r2SCAN gives the (041) surface of YSnGe in Cmcm a γ$_{surf}$ of 0.78 J m⁻².